HfZrO4 [Pc], La on Hf's site next to La on Zr's site, polar orthorhombic phase, Hf and Zr in alternate (001) planes, charge 0, atom: O with 1 Hf at 2.06 Å, 1 Zr at 2.06 Å and 2 La at 2.42 to 2.43 Å, 2.4 Å from the defect / r²SCAN / Bader charge of O (ground state) -1.31 e / change in the Bader charge of O (from the perfect crystal) 0.03 e
fluorinated wurtzite ZnO(10-10), with 11.9 F per nm², surface O atom (bonded to 2 Zn, and to Si of the adsorbate; 1.3 Å below the adsorbate-free surface's top heavy atom) beside reacted SiCl4 (split into Cl3Si (on O) and Cl (on Zn)), coverage 0.75 per nm² / r²SCAN on r²SCAN+rVV10 geometries (remark: the surface is metastable, as it has a lower form; other products may be lower) / Bader charge of O (ground state) -1.47 e / Bader charge of O (with the core hole, counting its charge) -0.88 e
bare MgO(100) surface, surface O atom (bonded to 4 Mg, and to Mo of the adsorbate; 0.5 Å above the adsorbate-free surface's top heavy atom) beside intact adsorbed MoF6, surface concentration Γ = 0.71 nm⁻² / r²SCAN on r²SCAN+rVV10 geometries (remark: a bond of the surface opens; less sure, as electrons probably drifted into a level that the hole pulls down) / Bader charge of O (with the core hole, counting its charge) -0.83 e
hexagonal La2O3 [P-3m1], Hf on La's site next to Zr on La's site, charge 0, on the O site with 4 La at 2.37 to 2.45 Å, atom: O with 1 Hf at 2.08 Å, 1 Zr at 2.18 Å and 2 La at 2.48 to 2.49 Å, 2.1 Å from the defect / r²SCAN / Bader charge of O (ground state) -1.38 e / change in the Bader charge of O (from the perfect crystal) -0.02 e